compound  space group  case  theory  remark  result
Cl on O's site in amorphous InGaZnO4 (cooled at 3 K/ps)  -  at an O site originally bonded to Zn at 2.02 Å, In at 2.07 Å, Zn at 2.10 Å, In at 2.12 Å  HSE06 (relaxed in HSE06)  a learned potential made the glass; not checked against measurements; one site in one model; includes a lasting rearrangement of the glass  incorporation energy of ½Cl₂ into the O vacancy (initial charge 0, final charge +1, Fermi energy at the CBM, negative if exothermic) -1.32 eV
Mo-for-Nb substitution at a (11-20)-plane 180° domain wall in the R3c phase of LiNbO₃  -  Y-wall, charge state +1, defect site (0.5, 0.5, 0.5) in rhombohedral coordinates of the non-polar reference structure, 82 Å² wall area per defect  r2SCAN+rVV10  not checked against measurements; uncorrected for its images' field, which can attract the wall  domain-wall step barrier through the defect, easier direction 0.204 eV; activation energy for the domain wall to step through the defect (harder direction) 0.204 eV; ΔE_barrier for the DW to pass the defect, overall, easier direction 0.319 eV; overall migration barrier of the domain wall past the defect in the harder direction 0.320 eV
amorphous indium-zinc oxide (1:3 In:Zn)  -  Zn atom (bonded to 4 O and 1 H; to 4 O without the defect; 1.73 Å from the defect) at interstitial H (charge -1; as H on metal; nearest metals Zn at 1.7 Å, Zn at 1.7 Å, Zn at 2.6 Å, In at 3.0 Å and Zn at 3.1 Å)  HSE06 on r2SCAN geometries  such values missed their lab check; a learned potential made the glass; usually not the lowest form at this charge; includes a lasting rearrangement of the glass  C_Q(⁶⁷Zn) 19.0 MHz
4H-SiC  P6₃mc, hexagonal  interstitial hydrogen paired with a silicon-on-carbon antisite defect (Hᵢ–Si_{C}), 4H polytype, charge 0, spin 1/2, on the hexagonal site of C, about Cs symmetry, nucleus: C with 4 Si at 1.87 to 1.89 Å, 3.61 Å from the atom with the most spin  HSE06 hybrid DFT  this charge is never the stable one  ¹³C hyperfine tensor eigenvalue with the smallest absolute value 36.4 MHz; intermediate-magnitude principal value of the ¹³C hyperfine tensor 36.7 MHz; ¹³C hyperfine principal value Azz (largest in magnitude) 48.8 MHz; core-polarization contribution to the ¹³C isotropic hyperfine coupling constant -3.66 MHz